Computed values

* gaseous TiCl3(NEt2), name: trichloro(diethylamido)titanium: binary-encounter-Bethe (BEB) theory on G0W0 levels//ωB97X-D3(BJ) (remark: not checked against measurements) total electron-impact ionization cross section Q_ion(70 eV) 27.4 Å², total electron-impact ionization cross section Q_ion(100 eV) 26.5 Å², total electron-impact ionization cross section Q_ion(200 eV) 20.9 Å², total electron-impact ionization cross section Q_ion(500 eV) 12.2 Å², total electron-impact ionization cross section Q_ion(1000 eV) 7.35 Å²
* gaseous YI3, name: yttrium triiodide: binary-encounter-Bethe (BEB) theory on G0W0 levels//ωB97X-D3(BJ) (remark: not checked against measurements) total electron-impact ionization cross section Q_ion(70 eV) 20.7 Å², total electron-impact ionization cross section Q_ion(100 eV) 18.8 Å², total electron-impact ionization cross section Q_ion(200 eV) 13.6 Å², total electron-impact ionization cross section Q_ion(500 eV) 7.45 Å², total electron-impact ionization cross section Q_ion(1000 eV) 4.39 Å²
* gaseous HfH(vinyl)3, name: hydridotrivinylhafnium: binary-encounter-Bethe (BEB) theory on G0W0 levels//ωB97X-D3(BJ) (remark: not checked against measurements) total electron-impact ionization cross section Q_ion(70 eV) 21.7 Å², total electron-impact ionization cross section Q_ion(100 eV) 20.7 Å², total electron-impact ionization cross section Q_ion(200 eV) 16.1 Å², total electron-impact ionization cross section Q_ion(500 eV) 9.27 Å², total electron-impact ionization cross section Q_ion(1000 eV) 5.58 Å²
* gaseous CuCl(OH2), name: aquachlorocopper: binary-encounter-Bethe (BEB) theory on G0W0 levels//ωB97X-D3(BJ) (remark: not checked against measurements) total electron-impact ionization cross section Q_ion(70 eV) 9.31 Å², total electron-impact ionization cross section Q_ion(100 eV) 9.65 Å², total electron-impact ionization cross section Q_ion(200 eV) 8.72 Å², total electron-impact ionization cross section Q_ion(500 eV) 5.87 Å², total electron-impact ionization cross section Q_ion(1000 eV) 3.79 Å²
* gaseous Al(NCO), name: (isocyanato)aluminium: binary-encounter-Bethe (BEB) theory on G0W0 levels//ωB97X-D3(BJ) (remark: not checked against measurements) total electron-impact ionization cross section Q_ion(70 eV) 7.95 Å², total electron-impact ionization cross section Q_ion(100 eV) 7.70 Å², total electron-impact ionization cross section Q_ion(200 eV) 6.12 Å², total electron-impact ionization cross section Q_ion(500 eV) 3.62 Å², total electron-impact ionization cross section Q_ion(1000 eV) 2.20 Å²
* gaseous AlMeBr, name: bromo(methyl)aluminium: binary-encounter-Bethe (BEB) theory on G0W0 levels//ωB97X-D3(BJ) (remark: not checked against measurements) total electron-impact ionization cross section Q_ion(70 eV) 11.1 Å², total electron-impact ionization cross section Q_ion(100 eV) 10.3 Å², total electron-impact ionization cross section Q_ion(200 eV) 7.57 Å², total electron-impact ionization cross section Q_ion(500 eV) 4.20 Å², total electron-impact ionization cross section Q_ion(1000 eV) 2.49 Å²
* gaseous RuF(CO)2, name: dicarbonylfluororuthenium: binary-encounter-Bethe (BEB) theory on G0W0 levels//ωB97X-D3(BJ) (remark: not checked against measurements) total electron-impact ionization cross section Q_ion(70 eV) 12.3 Å², total electron-impact ionization cross section Q_ion(100 eV) 12.6 Å², total electron-impact ionization cross section Q_ion(200 eV) 10.8 Å², total electron-impact ionization cross section Q_ion(500 eV) 6.82 Å², total electron-impact ionization cross section Q_ion(1000 eV) 4.25 Å²